Al2O3 on (0001)-oriented Al0.25Ga0.75N, O vacancy (charge +1; spin moment 1 μB; 3.0 Å into the amorphous Al2O3 from the interface at the Ga face (0001) of Al0.25Ga0.75N; nearest its centre are Al at 2.0 Å, Al at 2.2 Å and O at 2.2 Å) in a stack by PBEsol on HSE06 geometries (remark: atoms' shifts narrowly missed their lab check; one small model of the interface; the glass has partly ordered) => defect-induced Al 2p BE shift in the initial-state approximation (one atom, 2.0 Å from the defect center) 0.52 eV, defect-induced Al 2p BE shift in the initial-state approximation (one atom, 2.2 Å from the defect center) 0.39 eV, defect-induced O 1s BE shift in the initial-state approximation (one atom, 2.2 Å from the defect center) 0.18 eV, defect-induced Al 2p BE shift in the initial-state approximation (one atom, 2.3 Å from the defect center) 0.42 eV, defect-induced Al 2p BE shift in the initial-state approximation (one atom, 2.4 Å from the defect center) 0.42 eV, initial-state contribution to the defect-induced O 1s binding-energy shift ΔE_B, averaged over 3 atoms at a distance of 2.5 Å from the defect center 0.76 eV
layer of atomic H on the Si/Ti-terminated C54-TiSi2(131) surface, axes a < b < c, 9.5 H atoms/nm² by rev-vdW-DF2 (remark: this method missed its lab check on pure metals) => average adsorption energy per hydrogen atom relative to ½ H2(g), exothermic adsorption negative -0.21 eV
tantalum(IV) carbide (Fm-3m), Br bound to the Ta vacancy, Br coordinated by 5 Ta and 9 C, host C displaced from the lattice sites by r2SCAN (remark: rough, from a coarse k-mesh) => relaxation volume 9.3 Å^3
O/Ru(0001) at θ = 1/4 ML, hcp hollow sites, (2×2), band of the torsion of CH3 bonded to N (mixed with the symmetric Ru-N stretch of N bonded to two C and two Ru; motion of the slab's own bonds; one mode per cell) at the reacting site after the step SiMe3(NMe2) → SiMe3* + NMe2*, 1.0 nm² per periodic cell by rev-vdW-DF2 (remark: such values missed their lab check in r2SCAN+rVV10; the product may have lower forms) => band position (harmonic approximation) 342 cm^-1
Ta5N6 (tantalum nitride) (P6_3/mcm), H bound to the N vacancy, H coordinated by 4 Ta, vacancy formation energy included, H referenced to H2 gas and removed N to elemental N by r2SCAN (remark: not checked against measurements; the real crystal is probably full of vacancies, unlike this ideal one) => dissolution energy neglecting zero-point vibrations 2.01 eV, heat of solution with zero-point correction 2.06 eV
surface step Zr(C2H5)I3* → ZrI3* + C2H5* on Al-terminated ZrAl3(110) with the D0₂₃ structure by r2SCAN+rVV10//rev-vdW-DF2 (remark: the same calculation in rev-vdW-DF2 missed its lab check) => forward activation barrier from the adsorbed reactant 0.73 eV
zircon-type ZrSiO4, F_{O}–P_{Si} complex, charge 0, atom: F with 2 Zr at 2.08 to 2.22 Å and 2 O at 2.41 to 2.47 Å, part of the defect by PBEsol ΔSCF on r2SCAN geometries (remark: such values missed their lab check, which had only other elements) => F 1s core-level binding energy shift relative to substitutional F on the O site in charge state +1 -3.13 eV
zinc-blende GaAs (F-43m), S on As's site next to Si on As's site, in its lowest form at each charge by r2SCAN => relaxation volume in charge state 0 -3.9 Å^3, lowest (most negative or least positive) strain derivative of the formation energy among defect orientations, (001) biaxial tension, q = 0 18 meV/%, max. slope of formation energy vs. (001) biaxial tensile strain across orientational variants of the defect, charge 0 24 meV/%, strain derivative of the defect formation energy for uniaxial stress along [110] (tensile strain positive), charge state 0, minimum over defect orientations 8 meV/%, highest slope of formation energy vs. tensile strain among defect orientations, uniaxial stress along [110], charge 0 12 meV/%
4H-carborundum, Mg_{Si}–Mg_{Si} complex, one Si(h) and one Si(k) site, total magnetic moment 2 μB in charge state 0 and 3 μB in charge state -1, metastable configuration for charge -1 by HSE06 (remark: the spin is unsure; may be a broken-symmetry spin state; such energies were too low in their lab check) => vertical emission energy for recombination of a conduction band electron with the defect in charge state 0 2.08 eV, vertical absorption energy for exciting an electron from the defect at charge -1 to the conduction band 2.67 eV, vertical emission energy for radiative capture of a hole by the defect in charge state -1 0.47 eV, vertical optical ionization energy, hole to the valence band, initial charge state 0 1.06 eV
AlN(10-10), with one NH2 on each top Al and one H on each top N, reaction NH2* + H2O2 → OOH* + NH3 (surface group's replacement), 0.93 nm² cell by r2SCAN+rVV10 (remark: not checked against measurements; other bonds change too) => transition-state energy above the adsorbed reactants 0.76 eV, ΔE‡ relative to separated reactants -0.10 eV, backward barrier from an intermediate 0.21 eV
beta-PbF2 (111), ligand transfer F* + AlCl(CH3)2 → Cl* + AlF(CH3)2, which hands Cl to a top Pb atom (originally bonded to 7 F), 1.35 nm² slab cell by RPBE//r2SCAN+rVV10 (remark: not checked against measurements) => adsorption energy of the reactant in the initial state, negative when bound -0.12 eV
the product complex of the gas-phase ligand exchange VOCl3 + AlH(CH3)2 → VH(O)Cl2 + Al(CH3)2Cl, singlet by ωB97X-D3(BJ) => V-Cl bond length (bond that breaks during the reaction) 2.38 Å, vanadium-chlorine bond order from Mayer analysis for the bond that the reaction breaks 0.71, Al-H bond length (bond that breaks during the reaction) 3.40 Å, aluminum-hydrogen bond order from Mayer analysis for the bond that the reaction breaks 0.00, V–H separation for the bond created by the reaction 1.57 Å, Mayer bond index of the V-H bond that the reaction creates 0.91
MFM capacitor at V = 0 (film: Pca21 Hf0.5Zr0.5O2 (001), both electrodes: Mo (110)), 8 cation layers thick, ordered cation sublattice, bcc Mo matched to the film's in-plane cell, single-domain model with abrupt interfaces, polarization taken relative to cubic fluorite, Ti-substituted first electrode plane at the top interface, polarization pointing away from that interface by LDA on r2SCAN+rVV10 geometries (remark: not checked against measurements) => out-of-plane electric field in the film (negative when opposite to the polarization) 2.8 MV/cm
ordered Ga0.25Al0.75P (P-43m), Co_{Al}, ordered alloy by r2SCAN with HSE06 band edges (remark: this method missed its lab check) => highest stable charge state 1 e, q_min (lowest stable charge state) -1 e
a-In-Zn-O (cation ratio In:Zn = 5:1), O atom (neighbours In at 2.07 Å (which has 5 O), In at 2.07 Å (6 O), In at 2.26 Å (6 O), In at 2.48 Å (6 O); 2.74 Å from the defect) at an O vacancy (charge +2; the missing O was bonded to 1 In and 2 Zn; nearest metals In at 2.2 Å, Zn at 2.3 Å, Zn at 2.5 Å, In at 3.2 Å and In at 3.7 Å) by LAK ΔSCF on r2SCAN geometries (remark: not checked against measurements; a learned potential made the glass; without the cell's charged background, about 0.2 eV higher per unit of positive charge) => O 1s core-level shift (CLS) from the mean O binding energy in the pristine film 0.26 eV
hydroxylated monoclinic HfO2(-111) surface (2.3 terminal OH/nm², 2.3 bridging OH/nm²), N atom (in C16H41HfN4; bonded to 2 C and Hf; one of 3 alike) of reacted Hf(NEt2)4 (turned into C16H41HfN4 (with H from the slab, on O)), adsorbate coverage of 0.57 per nm² by r2SCAN on r2SCAN+rVV10 geometries (remark: other products may be lower) => ground-state partial charge on N from Bader analysis -1.30 e, Bader charge of N with the core hole (hole charge included) -1.20 e, ΔN_Bader of the adsorbate (core-hole state minus ground state, overestimates charge transfer) 0.13, peak-to-peak variation of the initial-state nitrogen 1s shift among like atoms 0.18 eV